Computed values

formula; space group; functional; volume [A^3/atom]
Cs2KInBr4; No. 10; r²SCAN; 42.2